Calculated properties

[PBEsol+U] CaTiF₆ (calcium hexafluorotitanate) (R3̄), vanadium replacing titanium, 1 in 4 (remark: doubtful): net μ_spin per cell = 1 Bohr magnetons
[evGW0@r2SCAN] calcium ruthenium hydride Ca₂RuH₆ (Fm3̄m), (111) surface, 4.1 Å film (remark: doubtful): theoretical direct gap Eg,dir = 4.676 eV
[PBEsol+DMFT] Sr-Mg-Rh compound SrMg₂Rh (Cmcm): largest persistent d-electron local moment in the paramagnet = 0.028 Bohr magnetons, maximum instantaneous local moment of a d shell = 0.854 Bohr magnetons, quasiparticle mass enhancement = 1.020
[WC] Ag-Cu compound Ag₅Cu₃ (I4mm), (100) surface, 3.9 Å film (remark: doubtful): electronic density of states near the Fermi level (within about 0.2 eV) = 0.279 states/eV per atom
[DFT-r2SCAN] potassium cerium selenide KCeSe₄ (P4/nbm), (100) surface, 12.5 Å film: CBM depth below vacuum = 3.66 eV
[GAM] Pd3CuZn (Cmcm), (110) surface, 7.9 Å film: workfunction = 4.47 eV
[EAM (force field)] Ag-Cu-Al compound AgCu₄Al₃ (P3m1): lowest optical phonon frequency at Γ (imaginary shown as negative) = 34.02 cm-1
[DFT-r2SCAN] La-Ru-Ga compound La₂Ru₂Ga (C2/c): ΔHf = -0.44 eV/atom
[DFT-r2SCAN] CaFe6Ge6 (P6/mmm), Pt substituting for Fe, 1 in 18 (remark: doubtful: it includes the strain energy of another functional's geometry): substitutional energy = -0.96 eV
[DFT-r2SCAN] magnesium cadmium sulfide Mg₅CdS₆ (C2/m), (010) surface, 5.5 Å film: E_vac − E_VBM = 4.57 eV
[mBEEF] magnesium iron carbide MgFe₃C (Pm3̄m): electronic density of states near the Fermi level (within about 0.4 eV) = 0.814 states/eV per atom, spin polarisation of the electronic states near the Fermi level = -55.31 %, maximum spin magnetic moment on a single atom = 2.386 Bohr magnetons
[DFT-HSE06] GdAu2In (Fm-3m), (110) surface, 9.8 Å film: electronic density of states near the Fermi level (within about 0.2 eV) = 0.477 states/eV per atom, spin polarisation of the electronic states near the Fermi level = 1.34 %, maximum spin magnetic moment on a single atom = 7.144 Bohr magnetons
[r2SCAN+D3(BJ)] Ti₂Pt₃S₅Se₅ (P1): theoretical widest gap in the density of states around EF = 0.296 eV, theoretical ε(lowest unoccupied) − ε(highest occupied) = 0.296 eV
[mBJ] SnGe2Si5 (I-42m): theoretical Eg = 1.11 eV
[PET-OMat-S (machine-learned potential)] praseodymium silver antimonide PrAgSb₂ (P4/nmm): ΔHf = -0.69 eV/atom
[RS-DDH] Rb₄AuICl₂ (P2/m), sulfur replacing chlorine (S_Cl) (site 2 of 2), 1 in 8: theoretical ε(lowest unoccupied) − ε(highest occupied) = 2.830 eV, net μ_spin per cell = 1 Bohr magnetons, maximum spin magnetic moment on a single atom = 0.890 Bohr magnetons